According to DFT-HSE06, the (112̄0) facet of rhombohedral Pb₅Se₂Te₃ (R3̄m) (6.7 Å film) has a γ_surf of 0.43 J/m2.
At the MS-B86bl level, the (112̄0) facet of hexagonal Mo₂CSi (P6̄m2) (4.4 Å film) (remark: doubtful: it includes the strain energy of another functional's geometry) shows a γ_surf of 2.52 J/m2.
At the PET-OMAD-S (machine-learned potential) level, the (010) facet of orthorhombic SrO₃ (Aea2) (12.9 Å film) shows a γ_surf of 0.52 J/m2.
At the DFT-r2SCAN level, the (110) facet of antifluorite dimagnesium carbide (3.8 Å film) shows a γ_surf of 1.31 J/m2.
According to r2SCAN+SOC, the (010) facet of monoclinic MgCdSSe (Pm) (6.2 Å film) (remark: doubtful: it includes the strain energy of another functional's geometry) has a γ_surf of 0.53 J/m2.
According to DFT-PBEsol, the (112̄0) facet of trigonal HfZrO (P3m1) (6.5 Å film) has a γ_surf of 2.11 J/m2.
According to PET-MAD-S 1.6 (machine-learned potential), the (110) facet of tetragonal ruthenium monoboride (I4₁md) (4.0 Å film) has a γ_surf of 3.42 J/m2.
According to DFT-r2SCAN, the (101) facet of tetragonal Ca₄SnP (P4/mmm) (4.1 Å film) has a γ_surf of 0.54 J/m2.
At the DFT-HSE06 level, the (101̄1) facet of trigonal RuCu₂Al₆ (P3̄m1) (9.9 Å film) (remark: doubtful: it includes the strain energy of another functional's geometry) shows a γ_surf of 1.51 J/m2.
At the DFT-r2SCAN level, the (112̄0) facet of rhombohedral CuGePSe (R3m) (9.6 Å film) shows a γ_surf of 0.58 J/m2.
At the HSE12 level, the (110) facet of tetragonal TiNb (P4/mmm) (7.2 Å film) (remark: doubtful: it includes the strain energy of another functional's geometry) shows a γ_surf of 2.35 J/m2.
According to DFT-HSE06, the (100) facet of tetragonal Y₂Rh₂Au (P4/mbm) (10.7 Å film) (remark: doubtful: it includes the strain energy of another functional's geometry) has a γ_surf of 1.47 J/m2.
At the DFT-HSE06 level, the (001) facet of monoclinic VSi₂O₆ (C2/c) (7.5 Å film) (remark: doubtful: it includes the strain energy of another functional's geometry) shows a γ_surf of 1.59 J/m2.
According to DFT-r2SCAN, the (001) facet of tetragonal Sc₃Mo₄ (I4/mmm) (12.6 Å film) has a γ_surf of 0.84 J/m2.
According to PET-OMat-S (machine-learned potential), the (112̄0) facet of trigonal K₃Na₃Bi₂ (P3m1) (11.3 Å film) has a γ_surf of 0.23 J/m2.
According to DFT-r2SCAN, the (110) facet of monoclinic Sc₈C₂O (C2/m) (11.2 Å film) has a γ_surf of 1.46 J/m2.
According to DFT-r2SCAN, the (110) facet of tetragonal Co₃Pt₄Cu (P4/mmm) (5.7 Å film) has a γ_surf of 2.14 J/m2.
According to DFT-PBEsol, the (110) facet of monoclinic Rb₃BAs₂ (C2/c) (19.5 Å film) has a γ_surf of 0.22 J/m2.
According to DFT-PBEsol, the (112̄0) facet of rhombohedral PtAg₃ (R3̄m) (5.6 Å film) has a γ_surf of 1.51 J/m2.
According to DFT-PBEsol, the (100) facet of tetragonal Pd₂CuAl (I4/mmm) (10.0 Å film) has a γ_surf of 1.85 J/m2.
At the PET-OMat-S (machine-learned potential) level, the (001) facet of monoclinic SrSnS₂ (P2₁/m) (11.8 Å film) shows a γ_surf of 0.31 J/m2.
At the DFT-PBEsol level, the (110) facet of cubic FeCoGaSi (F4̄3m) (7.9 Å film) shows a γ_surf of 1.72 J/m2.
According to DFT-r2SCAN, the (100) facet of monoclinic gallium tantalate (C2/m) (12.0 Å film) has a γ_surf of 1.93 J/m2.
At the vdW-DF-cx level, the (101) facet of tetragonal Zr₃Fe₂Rh (P4/mmm) (12.0 Å film) (remark: doubtful: it includes the strain energy of another functional's geometry) shows a γ_surf of 2.74 J/m2.
According to DFT-PBEsol, the (001) facet of orthorhombic CrIr₂ (Cmcm) (4.2 Å film) has a γ_surf of 2.83 J/m2.
According to SevenNet-0 (machine-learned potential), the (100) facet of phi-AgIn₂ (I4/mcm) (10.2 Å film) has a γ_surf of 0.40 J/m2.
At the SevenNet-l3i5 (machine-learned potential) level, the (110) facet of tetragonal Mg₂Rh (I4/mmm) (8.9 Å film) shows a γ_surf of 0.83 J/m2.
At the DFT-HSE06 level, the (100) facet of monoclinic Sr₂In₂O₅ (C2/m) (19.2 Å film) shows a γ_surf of 0.57 J/m2.
At the BEEF-vdW level, the (101̄0) facet of hexagonal MnAl₆Si₂ (P6̄2m) (17.7 Å film) (remark: doubtful: it includes the strain energy of another functional's geometry) shows a γ_surf of 1.06 J/m2.
According to PET-MAD-S 1.6 (machine-learned potential), the (101) surface of Cd2GeSe4 (I-42m) (10.5 Å film) has a γ_surf of 0.28 J/m2.
At the DFT-PBEsol level, the (101) facet of tetragonal Hf₄CuZn (P4/mcc) (5.9 Å film) shows a γ_surf of 1.97 J/m2.
According to HISS, the (101̄0) facet of hexagonal MgCu₂ (P6₃/mmc) (4.3 Å film) (remark: doubtful: it includes the strain energy of another functional's geometry) has a γ_surf of 1.16 J/m2.